crystal; space group; case; method; remark; result
tetragonal In5Se8; I-4m2; neutral antisite In on the Se sublattice (3-fold site), 26-atom simulation cell, Se-rich chemical potentials; LDA; doubtful: it includes the strain energy of another functional's geometry; E_f 0.32 eV
orthorhombic LuZn2(110) surface; Imma; 7.3 Å thick; PBEsol; -; calculated band gap 0.00 eV
cubic Ba2ZrFeO6; Fm-3m; -; r2SCAN; -; "electronic DOS in a window of about ±0.4 eV centered on the Fermi energy 0.176 states/eV per atom; spin polarisation near the Fermi level 82.23 %; maximum local spin moment 3.417 μB"
rhombohedral FrNa2Cu3P2; R-3m; -; DSH; -; "calculated widest gap in the density of states around EF 1.705 eV; calculated ε(lowest unoccupied) − ε(highest occupied) 1.705 eV"
YbH2O2Cl; P21/m; Se substituting for Cl, 1 in 4; PBEsol; -; electronic DOS in a window of about ±0.4 eV centered on the Fermi energy 2.854 states/eV per atom
rhombohedral LaYSeS; R3m; -; PBEsol; -; "electronic DOS in a window of about ±0.2 eV centered on the Fermi energy 0.458 states/eV per atom; Fermi-surface average of vF 5.053 10⁵ m/s; Voigt–Reuss–Hill shear modulus 40.56 GPa; Young's modulus (Voigt–Reuss–Hill average) 105.2 GPa; elastic constant C11 137.1 GPa; elastic constant C12 44.20 GPa"
trigonal Sc3AgIn2(10-10) surface; P-3m1; 12.8 Å thick; BEEF-vdW; doubtful: it includes the strain energy of another functional's geometry; γ_surf 1.14 J/m2
orthorhombic Zr5Sc3Si; Fmm2; -; rVV10; doubtful: it includes the strain energy of another functional's geometry; formation energy per atom -0.11 eV per atom